Calculated properties

According to ωB97X-D3(BJ), gaseous MgCp(NCO) (name: (cyclopentadienyl)(isocyanato)magnesium) has a Hirshfeld charge on Mg of 0.64 e, a cyclopentadienyl Hirshfeld charge q(Cp) of -0.16 e and a Hirshfeld charge on the isocyanato ligand of -0.47 e.
According to HSE06 on r2SCAN geometries, an O atom (bonded to 1 Ga and 3 Zn; 2.72 Å from the defect) at an O vacancy (charge 0; the missing O was bonded to 2 In and 1 Ga; nearest metals Ga at 1.5 Å, In at 1.8 Å, Zn at 3.2 Å, In at 3.3 Å and Zn at 3.4 Å) in a-InGaZnO (In:Ga:Zn = 5:1:6) (remark: such values missed their lab check; a learned potential made the glass; includes a lasting rearrangement of the glass) has a C_Q(¹⁷O) of 4.25 MHz.
At the r2SCAN+rVV10 level, HfCp(NMe2)3 adsorbed on bare RuAl(110) (undissociated, 1.00 molecules/nm²) (remark: partly dissociated, with a bond stretched by over 18%; at best metastable, as a reacted form is lower in r2SCAN+rVV10) shows a slab deformation energy of 0.51 eV, an adsorbate distortion energy of 4.61 eV, an E_int between the deformed adsorbate and surface of -8.20 eV and a nonlocal dispersion contribution to the adsorption energy of -1.38 eV.
At the RPBE on r2SCAN geometries level, Hf migration by the vacancy mechanism in Cu [Fm-3m] (on Cu's site, paired with a vacancy of Cu) (remark: the same calculation in r2SCAN missed its lab check on differences between solutes) shows a diffusion activation energy at the equilibrium vacancy concentration of 1.39 eV and a diffusion activation energy at constant vacancy concentration of 0.42 eV.
According to PBEsol ΔSCF on r2SCAN geometries, a Hf atom (bonded to 6 O at 2.06 to 2.19 Å; 2.6 Å from the defect's centre; 2.9 Å into the monoclinic HfO2(010) from the electrode's outer plane) at interstitial H (2.2 Å into the monoclinic HfO2(010) from the electrode's outer plane) in a stack of monoclinic HfO2(010) slab contacted on both sides by TiN(001), with a surplus of 3.7 O atoms nm⁻² (remark: atoms' shifts narrowly missed their lab check; one small model of the interface; the oxide's binding energies are probably too high) has a Hf 4f BE shift vs. HfF4(g) (solid from EF, gas from E_vac) of -8.22 eV.
At the rev-vdW-DF2 level, the reaction Al(CH3)(Cp)* → Al(Cp)* + CH3* on Al/Sc-terminated Al3Sc(111) (remark: this method missed its lab check) shows an activation energy from the adsorbed reactant of 0.66 eV.
According to scalar-relativistic LDA, a pair of neutral F and Os atoms in vacuum (lowest-lying state found, classical elastic scattering, repulsive part of the interaction, vs. relative kinetic energy) (remark: not checked against measurements) has a transport cross section at 100 eV of 2.90 Å², a transport cross section at 300 eV of 1.83 Å², a transport cross section at 1000 eV of 0.986 Å² and a transport cross section at 3000 eV of 0.489 Å².
According to LAK ΔSCF on r2SCAN geometries, an O atom (bonded to 2 Si at 1.64 to 1.66 Å with an angle of 134°; 5.3 Å into the amorphous SiO2 from the electrode's outer plane) in a stack of amorphous SiO2 capacitor with TaN(001) electrodes and 4.0 excess O atoms per nm² (remark: atoms' shifts narrowly missed their lab check; one small model of the interface; the shift's zero is unsure by a few tenths of an eV) has an O 1s core-electron binding energy shift (ΔCEBE), zeroed at the mean for amorphous SiO2 lying 3 to 5.5 Å from the metal of -0.02 eV.